r2SCAN gives cubic Zr6Rh7Ga16 [No. 225] a lowest volume plasmon energy Ep of 16.71 eV.

r2SCAN predicts that MgCu2-type SrPt2 has a lowest volume plasmon energy Ep of 22.02 eV.

r2SCAN gives rhombohedral Ti5Sn2N3 [No. 166] a lowest volume plasmon energy Ep of 14.27 eV and a width of the hyperbolic region of 0.00 eV.

r2SCAN predicts that tetragonal Ru5AlSi4 [No. 123] has a lowest volume plasmon energy Ep of 23.81 eV and a width of the hyperbolic region of 0.00 eV.

r2SCAN predicts that tetragonal Heusler Rh2FeSb has a lowest volume plasmon energy Ep of 17.21 eV and a width of the hyperbolic region of 0.00 eV.

r2SCAN predicts that tetragonal TiCu2P [No. 141] has a lowest volume plasmon energy Ep of 18.88 eV and a width of the hyperbolic region of 0.00 eV.

r2SCAN gives tetragonal Pt2Ge [No. 139] a lowest volume plasmon energy Ep of 18.25 eV.

r2SCAN predicts that tetragonal Ru3GaGe2 [No. 123] has a lowest volume plasmon energy Ep of 20.78 eV and a width of the hyperbolic region of 0.00 eV.

r2SCAN gives hexagonal ZrCo6Ge6 [No. 191] a lowest volume plasmon energy Ep of 19.58 eV and a width of the hyperbolic region of 0.19 eV.

r2SCAN gives tetragonal Ta4Rh5 [No. 139] a lowest volume plasmon energy Ep of 23.25 eV and a width of the hyperbolic region of 0.00 eV.

r2SCAN gives tetragonal TmNi2Ge2 [No. 139] a lowest volume plasmon energy Ep of 16.49 eV and a −ε′/ε″ (633 nm) of 0.09.

r2SCAN gives tetragonal Mg3Pd4In [No. 139] a lowest volume plasmon energy Ep of 13.86 eV.